{"compound": "bare tungsten(110)", "system": "methoxo(methyl)bis(methylcyclopentadienyl)hafnium adsorbed on a full inhibitor layer of aniline (bound by aniline → C6H6N* + ½ H2; 2.7 per nm²), A = 1.48 nm² per cell", "method": "transition-state theory on r2SCAN+rVV10", "remark": "not checked against measurements; with estimated vibrations", "Arrhenius activation energy of molecular desorption (250 °C) [eV]": 0.89, "log10 of the prefactor of molecular desorption in s⁻¹ (250 °C)": 18.8, "log10 of the rate constant of molecular desorption in s⁻¹ (150 °C)": 8.1, "log10 of the rate constant of molecular desorption in s⁻¹ (250 °C)": 10.2, "log10 of the rate constant of molecular desorption in s⁻¹ (350 °C)": 11.6}
{"compound": "bare molybdenum(110)", "system": "reaction Ru(tmm)(CO)3 → Ru(tmm)(CO)2* + CO* (Ru(tmm)(CO)3 = tricarbonyl(trimethylenemethane)ruthenium) at a full inhibitor layer of bis(dimethylamino)dimethylsilane (bound by SiMe2(NMe2)2 → SiC6H17N2* + ½ H2; 2.0 per nm²), lateral cell area 1.54 nm², under 10 Pa of gas", "method": "transition-state theory on rev-vdW-DF2//r2SCAN+rVV10", "remark": "not checked against measurements; from a constrained structure, not a true saddle; the inhibitors move aside, over an unknown barrier; the rate leaves out the wait in a deeper state, so may be far too fast; the top may be a constrained point on the way into the layer; with estimated vibrations", "log10 of the net rate per site in s⁻¹, ignoring competing reactions (150 °C)": -0.3, "log10 of the net rate per site in s⁻¹, ignoring competing reactions (250 °C)": -0.7, "log10 of the net rate per site in s⁻¹, ignoring competing reactions (350 °C)": -0.9}
{"compound": "bare ruthenium(0001)", "system": "reaction Ru(tmm)(CO)3 → Ru(tmm)(CO)2* + CO* (Ru(tmm)(CO)3 = tricarbonyl(trimethylenemethane)ruthenium) at a full inhibitor layer of 1,3-diisopropylimidazol-2-ylidene (bound by IiPr → C9H15N2* + ½ H2; 1.9 per nm²), lateral cell area 1.57 nm², under 10 Pa of gas", "method": "transition-state theory on r2SCAN+rVV10", "remark": "not checked against measurements; a higher saddle may lie on the way; a spectator ligand has slipped on or left its metal; from a constrained structure, not a true saddle; the inhibitors move aside, over an unknown barrier; with estimated vibrations", "log10 of the prefactor of the reaction from the adsorbed state in s⁻¹ (250 °C)": 12.5, "log10 of the rate constant of the reaction from the adsorbed state in s⁻¹ (250 °C)": -1.7}
{"compound": "a-SiO2 slab with 4.1 surface OH per nm²", "system": "tricarbonyl(trimethylenemethane)ruthenium adsorbed on a full inhibitor layer of 1,3-diisopropylimidazol-2-ylidene (bound by IiPr + H* → C9H17N2*; 0.7 per nm²), lateral cell area 1.45 nm², under 10 Pa of gas", "method": "transition-state theory on r2SCAN+rVV10", "remark": "not checked against measurements; one patch of a glass that a learned potential made; the slab has a lower form; with estimated vibrations", "log10 of the equilibrium fractional coverage by the intact molecule, ignoring reactions (250 °C)": -8.0}
{"compound": "bare TiN(100)", "system": "Mo(CO)6 adsorbed on a full inhibitor layer of butylamine (bound by BuNH2 → C4H10N* + ½ H2; 5.6 per nm²), less one molecule per cell,, 1.78 nm² cell, gas at 10 Pa", "method": "transition-state theory on r2SCAN+rVV10", "remark": "not checked against measurements; the adsorbed precursor has a lower state, perhaps behind a barrier; with estimated vibrations", "log10 of the equilibrium fractional coverage by the intact molecule, ignoring reactions (250 °C)": -10.1}
{"compound": "AlN(0001), with NH2 on three in four of the top Al atoms and NH3 on the rest, carrying the product of Ru(PhEt)(Et-chd) → Ru(PhEt)* + Et-chd", "system": "reaction Ru(PhEt)* + H2 → Ru(H2)* + PhEt (with the co-reactant's H-H bond parted), A = 1.00 nm² per cell", "method": "optB88-vdW//r2SCAN+rVV10", "remark": "not checked against measurements; a higher saddle may lie on the way; a lower path may exist; the polar slab has an unscreened field; the precursor's own reaction is doubtful", "transition-state energy (relative to the separated reactants) [eV]": 0.69}
{"compound": "bare Rh(111)", "system": "reaction MoCl5 → MoCl4* + Cl* at a full inhibitor layer of butanethiol (bound by BuSH → C4H9S* + ½ H2; 7.0 per nm²), 0.99 nm² cell, gas at 10 Pa", "method": "transition-state theory on optB88-vdW//r2SCAN+rVV10", "remark": "not checked against measurements; a structure isn't fully relaxed; a surface atom is drawn up, over an unknown barrier; from a constrained structure, not a true saddle; its electronic state is in doubt; r2SCAN+rVV10's magnetism here may be an artefact; the adsorbed precursor is ionized, so this holds only at about one per cell; the final products' energy is unknown; with estimated vibrations", "log10 of the net rate per site in s⁻¹, ignoring competing reactions (250 °C)": -37.3, "log10 of the net rate per site in s⁻¹, ignoring competing reactions (400 °C)": -29.3, "log10 of the net rate per site in s⁻¹, ignoring competing reactions (550 °C)": -24.2}
{"compound": "a-HfO2 slab with 6.7 surface OH per nm²", "system": "HfCl4 adsorbed on a full inhibitor layer of FC6H4NH2 (bound by FC6H4NH2 + OH* → C6H5NF* + H2O; 3.3 per nm²), A = 1.19 nm² per cell", "method": "transition-state theory on HSE06-D3(BJ)//r2SCAN+rVV10", "remark": "not checked against measurements; it binds more strongly between the inhibitors; one patch of a glass that a learned potential made; rates may be too high at low temperature; with estimated vibrations", "Arrhenius activation energy of molecular desorption (250 °C) [eV]": 0.71, "log10 of the rate constant of molecular desorption in s⁻¹ (150 °C)": 9.8, "log10 of the rate constant of molecular desorption in s⁻¹ (250 °C)": 11.4, "log10 of the rate constant of molecular desorption in s⁻¹ (350 °C)": 12.5}
{"compound": "a-MoO3 with 4.1 OH/nm² (Mo native oxide model)", "system": "reaction Ru(tmm)(CO)3 → Ru(tmm)(CO)2* + CO (Ru(tmm)(CO)3 = tricarbonyl(trimethylenemethane)ruthenium) at a full inhibitor layer of acetic acid (bound by AcOH + OH* → C2H3O2* + H2O; 4.1 per nm²), lateral cell area 1.46 nm², under 10 Pa of gas", "method": "transition-state theory on rev-vdW-DF2//r2SCAN+rVV10", "remark": "not checked against measurements; a structure isn't fully relaxed; from a constrained structure, not a true saddle; one patch of a glass that a learned potential made; the reference layer relaxed to a lower form; with estimated vibrations", "log10 of the net rate per site in s⁻¹, ignoring competing reactions (250 °C)": -12.2, "log10 of the net rate per site in s⁻¹, ignoring competing reactions (350 °C)": -10.2}
{"compound": "(2×1)-reconstructed Si(100) with each dimer capped by one OH and one H (OH groups all on the same side of the row)", "system": "reaction O-[C3H9Si]* + Hf(NMe2)4 → O-Hf(NMe2)3* + [C3H9Si]NMe2 (Hf(NMe2)4 = tetrakis(dimethylamido)hafnium) at a full inhibitor layer of (dimethylamino)trimethylsilane (bound by SiMe3(NMe2) + H* → SiC3H9* + C2H7N; 3.4 per nm²), lateral cell area 1.18 nm², under 10 Pa of gas", "method": "transition-state theory on HSE06-D3(BJ)//r2SCAN+rVV10", "remark": "not checked against measurements; from a constrained structure, not a true saddle; with estimated vibrations", "Arrhenius activation energy of the reaction from the adsorbed state (250 °C) [eV]": 4.49, "log10 of the rate constant of the reaction from the adsorbed state in s⁻¹ (250 °C)": -33.4, "log10 of the reaction probability per collision (250 °C)": -47.6}
{"compound": "a-Ta2O5 slab with 4.7 surface OH per nm²", "system": "reaction O-H* + Ru(EtCp)(dmpd) → O-Ru(EtCp)* + Hdmpd (Ru(EtCp)(dmpd) = (2,4-dimethylpentadienyl)(ethylcyclopentadienyl)ruthenium), lateral cell area 1.27 nm², under 10 Pa of gas", "method": "transition-state theory on HSE06-D3(BJ)//r2SCAN+rVV10", "remark": "not checked against measurements; one patch of a glass that a learned potential made; the slab has a lower form", "log10 of the rate constant of desorption of the gaseous product in s⁻¹ (250 °C)": 3.5}
{"compound": "a-Si3N4 surface bearing 4.3 NH2 groups and 4.3 NH groups per nm²", "system": "reaction N-H* + Ru(EtCp)2 → N-Ru(EtCp)* + EtCpH (Ru(EtCp)2 = bis(ethylcyclopentadienyl)ruthenium) at a full inhibitor layer of pinacolborane (bound by HBpin + H* → BC6H12O2* + H2; 1.7 per nm²), less one molecule per cell,, lateral cell area 1.16 nm², under 10 Pa of gas", "method": "transition-state theory on HSE06-D3(BJ)//r2SCAN+rVV10", "remark": "not checked against measurements; its edge-sharing tetrahedra may be unusually reactive; one patch of a glass that a learned potential made; the slab has a lower form; with estimated vibrations", "log10 of the net rate per site in s⁻¹, ignoring competing reactions (150 °C)": -19.2, "log10 of the net rate per site in s⁻¹, ignoring competing reactions (250 °C)": -14.8, "log10 of the net rate per site in s⁻¹, ignoring competing reactions (350 °C)": -12.3}
{"compound": "w-CoO(0001) with a bridging OH density of 5.7 × 10¹⁴ cm⁻² (Co native oxide model)", "system": "reaction C4H9O3P* + H* → C4H10 + O3P* at a full inhibitor layer of butylphosphonic acid (bound by BuPO3H2 → PC4H10O3* + H*; 2.8 per nm²), A = 1.40 nm² per cell", "method": "transition-state theory on rev-vdW-DF2//r2SCAN+rVV10", "remark": "r2SCAN+rVV10 missed its lab check on layers' densities and losses; a product that is written as adsorbed lies loose; other bonds change too; this method nearly closes the oxide's gap", "log10 of the reverse rate constant in s⁻¹ (250 °C)": -3.2, "Arrhenius activation energy of desorption of the gaseous product (250 °C) [eV]": 0.34, "log10 of the rate constant of desorption of the gaseous product in s⁻¹ (250 °C)": 12.9}
{"compound": "Cl-covered Cu(100) (θ = 0.5 ML, fourfold hollow, c(2×2))", "system": "reaction Ru(tmm)(CO)3 → Ru(tmm)(CO)2* + CO* (and then CO leaves to the gas; Ru(tmm)(CO)3 = tricarbonyl(trimethylenemethane)ruthenium), lateral cell area 1.01 nm², under 10 Pa of gas", "method": "transition-state theory on r2SCAN+rVV10", "remark": "not checked against measurements", "Arrhenius activation energy of desorption of the gaseous product (250 °C) [eV]": 0.74, "log10 of the prefactor of desorption of the gaseous product in s⁻¹ (250 °C)": 15.7, "log10 of the rate constant of desorption of the gaseous product in s⁻¹ (250 °C)": 8.6}
{"compound": "bare amorphous Al2O3 substrate", "system": "bis(cyclopentadienyl)ruthenium adsorbed, lateral cell area 1.11 nm², under 10 Pa of gas", "method": "transition-state theory on ωB97M-V//r2SCAN+rVV10", "remark": "not checked against measurements; includes a rearrangement of the surface; one patch of a glass that a learned potential made", "log10 of the equilibrium fractional coverage by the intact molecule, ignoring reactions (250 °C)": -1.7}
{"compound": "disordered RuO2 layer on Ru(0001), with 3.8 OH per nm² (a model of ruthenium's native oxide)", "system": "reaction O-H* + Ru(tmm)(CO)3 → O-Ru(CO)3(tmm·H)* (Ru(tmm)(CO)3 = tricarbonyl(trimethylenemethane)ruthenium) at a full inhibitor layer of acetylacetone (enol) (bound by Hacac + OH* → C5H7O2* + H2O; 2.5 per nm²), less one molecule per cell,, 1.57 nm² cell, gas at 10 Pa", "method": "transition-state theory on optB88-vdW//r2SCAN+rVV10", "remark": "not checked against measurements; from a constrained structure, not a true saddle; its electronic state is in doubt; one patch of a glass that a learned potential made; the true top may be higher; with estimated vibrations", "log10 of the rate constant of the reaction from the adsorbed state in s⁻¹ (250 °C)": 1.8, "log10 of the reverse rate constant in s⁻¹ (250 °C)": 4.6, "log10 of the forward rate per site in s⁻¹, ignoring the reverse reaction (250 °C)": -2.5}
{"compound": "bare NiAl(110)", "system": "reaction [C6H6N]* + MoO2Cl2 → Cl* + [C6H6N]MoO2Cl at a full inhibitor layer of aniline (bound by aniline → C6H6N* + ½ H2; 4.3 per nm²), 0.92 nm² cell", "method": "optB88-vdW//r2SCAN+rVV10", "remark": "not checked against measurements; from a constrained structure, not a true saddle; the top may be a constrained point on the way into the layer", "transition-state energy (relative to the separated reactants) [eV]": 0.95}
{"compound": "Cu2O(100) with 5.6 bridging OH per nm² (a model of copper's native oxide), carrying the product of O-H* + Ru(dmpd)2 → O-Ru(dmpd)* + Hdmpd", "system": "reaction Ru(dmpd)* + H2 → RuH* + Hdmpd, lateral cell area 1.43 nm², under 10 Pa of gas", "method": "transition-state theory on optB88-vdW//r2SCAN+rVV10", "remark": "not checked against measurements; a bond of the adsorbed molecule is much longer than in the gas; a spin crossing wasn't calculated; the precursor's own reaction is doubtful; the product can fall back, so it assumes a further step that takes 1 s; the reference surface relaxed to a lower form", "log10 of the net rate per site in s⁻¹, ignoring competing reactions (150 °C)": -10.0, "log10 of the net rate per site in s⁻¹, ignoring competing reactions (250 °C)": -10.1, "log10 of the net rate per site in s⁻¹, ignoring competing reactions (350 °C)": -9.9, "log10 of the net rate per site in s⁻¹, ignoring competing reactions (450 °C)": -7.5}